GW (G0W0@r²SCAN) run on C18H10S4 [P-1], at 2 GPa finished: computed smallest direct gap = 1.886 eV
vdW-DF-cx run on RbVBr6 [F-43m] (remark: doubtful: the gap is so narrow that the bands may be crossed or inverted) finished: computed smallest direct gap = 0.157 eV
DFT-PBEsol run on Rb3KCu2Sb2 [Pm] finished: computed smallest direct gap = 1.186 eV
r²SCAN+D3(BJ) run on C2H8ClN5O [P-1] finished: computed smallest direct gap = 4.800 eV